{"compound": "free-standing monolayer 1H-MoS2 with one Nb_Mo substitutional defect and one adsorbed Pb atom", "system": "adatom at its binding site", "method": "r2SCAN+rVV10", "Bader charge of Pb [e]": 0.74, "Hirshfeld moment of Pb [μB]": 0.69, "net spin moment [μB]": 1, "shortest Pb-S distance [Å]": 2.72}